Computed values

compound & space group & case & functional & electronic density of states near the Fermi level (within about 0.2 eV) [states/eV per atom] \\
\hline
Mg1 N1 Ti3 & Pm-3m, no. 221 & lattice parameters set to MgZr3N values & LDA & 0.881 \\